DFT-r2SCAN gives Sn₂Hg₂Cu₄Te₇I (Cm, no. 8) (far pair) an interaction energy of the pair (negative for attraction) of -0.157 eV.

DFT-PBEsol gives Co₇InMn₄Si₄ (Amm2, no. 38) (middle pair) (remark: doubtful) an interaction energy of the pair (negative for attraction) of -0.398 eV.

r2SCAN+rVV10 gives Nb₁₆Mg₂C₉ (Cm, no. 8) (far pair) (remark: doubtful) an interaction energy of the pair (negative for attraction) of -0.166 eV.

DFT-HSE06 gives Al₇In₄GeAs₁₀Sb₂ (Pm, no. 6) (close pair) (remark: doubtful: it includes the strain energy of another functional's geometry) an interaction energy of the pair (negative for attraction) of -0.026 eV.

MACE-MPA-0 (machine-learned potential) predicts that V₇SiAl₄C₄ (C2/m, no. 12) (close pair) has an interaction energy of the pair (negative for attraction) of -0.134 eV.

DFT-r2SCAN gives Ta₂Zr₁₃Hf₉N₂₄ (P31m, no. 157) (middle pair) (remark: doubtful: the reference from which the result counts may be unsound) an interaction energy of the pair (negative for attraction) of -0.034 eV.

DFT-PBEsol predicts that CdGa6N2P5 (C2) (far pair) (remark: doubtful: the reference from which the result counts may be unsound) has an interaction energy of the pair (negative for attraction) of -0.078 eV.

DFT (LDA) predicts that Ag10FeCu5 (P4mm) (middle pair) (remark: doubtful: it includes the strain energy of another functional's geometry) has an interaction energy of the pair (negative for attraction) of -0.106 eV.

DFT-PBEsol gives SrMo15 (Cmmm) (middle pair) (remark: doubtful) an interaction energy of the pair (negative for attraction) of 0.166 eV.

DFT (LDA) predicts that Sb12P2Se14Te7 (R3) (far pair) (remark: doubtful: it includes the strain energy of another functional's geometry) has an interaction energy of the pair (negative for attraction) of -0.022 eV.

DFT-HSE06 gives Pd₈CdTe₆ (Pm, no. 6) (middle pair) (remark: doubtful: it includes the strain energy of another functional's geometry) an interaction energy of the pair (negative for attraction) of 0.005 eV.

DFT-r2SCAN gives NiSb7Te6 (C2/m) (close pair) (remark: doubtful: it includes the strain energy of another functional's geometry) an interaction energy of the pair (negative for attraction) of -0.525 eV.